Computed values

formula	symmetry	system	method	result
C54 TiSi2	No. 70	(001) surface plane, 12.7 Å film	DFT (PBEsol)	mean distance to the nearest neighbour 2.507 Å; distance between the film's outermost nuclei 10.65 Å; shortest distance between two atoms 2.487 Å
YPbPS	No. 123	(110) surface plane, 8.6 Å film	DFT (PBEsol)	mean distance to the nearest neighbour 2.797 Å; distance between the film's outermost nuclei 5.920 Å; shortest distance between two atoms 2.680 Å
alpha-LiBO2	-	(010) surface plane, 6.6 Å film	r2SCAN meta-GGA	mean distance to the nearest neighbour 1.480 Å; distance between the film's outermost nuclei 4.578 Å; shortest distance between two atoms 1.315 Å
HfWN2	No. 187	(11-20) surface plane, 7.4 Å film	DFT (PBE)	mean distance to the nearest neighbour 2.100 Å; distance between the film's outermost nuclei 6.044 Å; shortest distance between two atoms 2.014 Å
HfMoO5	No. 8	(010) surface plane, 9.6 Å film	r2SCAN meta-GGA	mean distance to the nearest neighbour 1.855 Å; distance between the film's outermost nuclei 9.684 Å; shortest distance between two atoms 1.682 Å
TlInS2-II	No. 166	(11-20) surface plane, 7.7 Å film	DFT (PBEsol)	mean distance to the nearest neighbour 2.632 Å; distance between the film's outermost nuclei 6.646 Å; shortest distance between two atoms 2.473 Å
BaMg2N2	-	(110) film, about 11 Å thick (on the ordered crystal's own axes), with Ca for the outermost Ba	DFT (PBE)	mean distance to the nearest neighbour 2.136 Å; height between the outermost atoms 8.400 Å; distance from a replaced site to the nearest atom of the rest of the film 2.321 Å
NiAl	C2/m	(100) surface, 5.3 Å film	r2SCAN meta-GGA	mean distance to the nearest neighbour 2.434 Å; distance between the film's outermost nuclei 3.699 Å; shortest distance between two atoms 2.359 Å
LiGaS2	P-3m1	(10-10) surface, 18.3 Å film	DFT (PBEsol)	mean distance to the nearest neighbour 2.469 Å; distance between the film's outermost nuclei 17.47 Å; shortest distance between two atoms 2.348 Å
Cd5S4Se	No. 160	(11-20) surface plane, 4.2 Å film	DFT (PBEsol)	mean distance to the nearest neighbour 2.462 Å; distance between the film's outermost nuclei 2.797 Å; shortest distance between two atoms 2.447 Å
TaWMo	No. 65	(010) surface plane, 20.3 Å film	DFT (PBE)	mean distance to the nearest neighbour 2.731 Å; distance between the film's outermost nuclei 18.01 Å; shortest distance between two atoms 2.711 Å
PdNi5Al6	C2/m	(001) surface, 18.4 Å film	DFT (PBEsol)	mean distance to the nearest neighbour 2.468 Å; distance between the film's outermost nuclei 16.61 Å; shortest distance between two atoms 2.405 Å
Ta2Ga3	No. 83	(100) surface plane, 15.8 Å film	DFT (PBEsol)	mean distance to the nearest neighbour 2.649 Å; distance between the film's outermost nuclei 14.39 Å; shortest distance between two atoms 2.587 Å
Ge2N2O	No. 36	(010) surface plane, 8.7 Å film	DFT (PBEsol)	mean distance to the nearest neighbour 1.772 Å; distance between the film's outermost nuclei 7.295 Å; shortest distance between two atoms 1.721 Å
AlB2-type VB2	P6/mmm	(11-20) surface, 4.5 Å film	DFT (PBE)	mean distance to the nearest neighbour 1.898 Å; distance between the film's outermost nuclei 3.018 Å; shortest distance between two atoms 1.709 Å
TiCu2	-	slab model of the (001) surface, about 9 Å thick (on the ordered crystal's own axes), with Co for the outermost Cu	DFT (PBEsol)	mean distance to the nearest neighbour 2.353 Å; height between the outermost atoms 6.658 Å; distance from a replaced site to the nearest atom of the rest of the film 2.263 Å